Q: What does RPBE give for OH adsorbed on bare Cu(111) (coverage 1.14 per nm², intact)?
A: The shortest adsorbate–surface O–Cu distance is 2.06 angstrom.